* wurtzite AlN (P63mc), Zn on Al's site next to Zr on Al's site, charge -1, spin 1/2, about Cs symmetry, nucleus: Al with 4 N at 1.82 to 1.90 Å, 3.14 Å from the atom with the most spin, mean of 2 alike: DD-PBE0 on HSE06 geometries ²⁷Al C_Q 3.69 MHz, Voronoi spin population of the atom 0.007 electrons